| formula | space group | system | experiment | method | result |
|---|---|---|---|---|---|
| BiBr2ClSSe3W2 | C2 | (001)-oriented surface | - | DFT-r2SCAN | specific surface energy 0.02 J/m² |
| Be4CdTe5 | I-4m2 | - | - | DFT-HSE06 | calculated E_g^dir 2.48 eV |
| BiZn6IO12 | R-3 | - | - | r2SCAN+rVV10 | calculated energy gap 1.34 eV |
| N3OY4 | P4/mmm | - | - | DFT-r2SCAN | net magnetic moment μ 0.00 μ_B/atom |
| B3INa4O12Si3 | P-43n | - | - | r2SCAN+rVV10 | ρ_calc 2.95 g/cc; energy above the convex hull of competing phases 29 meV per atom; E_coh per atom 5.82 eV atom⁻¹ |
| FeTcTi2 | P4/mmm | (113)-oriented surface | - | DFT-r2SCAN | specific surface energy 2.72 J/m² |
| Cl2NbS2 | C2/m | - | density = 3.45 g/cm³ (monoclinic, X-ray density) | optB86b-vdW | ρ_calc 3.51 g/cc; energy above the convex hull of competing phases -38 meV per atom |
| C5Hf4Ta2 | C2/m | - | - | DFT-r2SCAN | cell volume per atom 13.0 A^3/atom |
| C3Ge2Nb2Ta2 | P-3m1 | - | - | DFT-r2SCAN | bulk modulus B_0 215 GPa |
| Sc3Si4W2 | P41212 | - | - | DFT-r2SCAN | net magnetic moment μ 0.00 μ_B/atom |
| B5Mo5Sb | Cmmm | (010)-oriented surface | - | the study of adsorption in HSE06+D4 (starting from r2SCAN's structures) | E_ads(O) from HSE06+D4 1.21 eV |
| Ge2HfO18SiSr6Zr2 | P-3 | (10-13)-oriented surface | - | DFT-r2SCAN | specific surface energy 1.39 J/m² |